r2SCAN predicts that Li2PbThS4 [P2/m] has a splitting of the top two valence bands of 0.90 eV.
r2SCAN gives Pd8CuP2 [C2/m, #12] a Pd 4d orbital occupancy per atom of 9.2, a Pd 4d-band center vs. EF (occupied states) of -3.02 eV, a Cu 3d orbital occupancy per atom of 9.8, a Cu 3d-band center vs. EF (occupied states) of -1.87 eV, a P 3p orbital occupancy per atom of 3.4 and a P 3p-band center vs. EF (occupied states) of -5.65 eV.
r2SCAN+rVV10 shifted to the HSE06 gap predicts that C6H6N2O4 [Pc, #7] has a refractive index in the long-wavelength limit of 1.73, an ε_inf of 2.99, a RI at 589 nm of 1.77, a birefringence in the long-wavelength limit of 0.192, a Δn(589 nm) of 0.224 and an Abbe no. of 27.
r2SCAN+rVV10 predicts that Tl3CeY3Se8 [R-3m, #166] has an E_form of -1.6 eV atom⁻¹.
r2SCAN+rVV10 shifted to the HSE06 gap predicts that ordered SnSe1.5S0.5 [P-1, #2] has a theoretical onset energy in excess of the band gap Eg of 0.66 eV, an energy at which direct absorption first reaches 10 per micrometre of 2.84 eV, an absorption coefficient at 589 nm from direct transitions of 2.1 per μm and an ideal solar cell efficiency η (thickness L = 0.5 μm, direct absorption) of 17.4 %.
r2SCAN gives the 151Eu nuclear gamma resonance (NGR) spectrum of Eu2Cu6P5 [I4/mmm, #139] a Eu Mössbauer isomer shift with respect to EuF3 of -9.4 mm/s, a Eu quadrupole coupling constant of 0.60 mm/s, a Vzz(Eu) of 0.48 ×10²¹ V/m² and an asymmetry parameter of the electric field gradient at Eu of 0.00.
HSE06 gives Sr3Ca5Mn4Fe4O24 [Cm, #8] a theoretical band gap in one spin channel of 2.25 eV.
r2SCAN predicts that CuAuSn2 [P-3m1, #164] has a shortest Cu–Au distance of 2.64 angstrom and a shortest Cu–Sn distance of 2.73 angstrom.
r2SCAN gives AgCo2S4 [Fd-3m, #227] (remark: metallic, and in good metals electrons carry most of the heat) a K/G of 3.70, a longitudinal wave velocity of 5.43 km/s, a transverse sound velocity of 2.42 km/s, an average acoustic velocity of 2.73 km/s, a TD of 320 K and a minimal lattice thermal conductivity (k_min) of 0.89 W/mK.
r2SCAN gives Sc6Mg2CN [Fm-3m, #225] a density of states at the Fermi level of 0.53 per eV per atom.
r2SCAN predicts that V6Mn5Ru [Immm, #71] has a V/N of 13 Å³ per atom.
HSE06 predicts that Y2MgPdO6 [P21/c, #14] has a theoretical bandgap of 3.5 eV.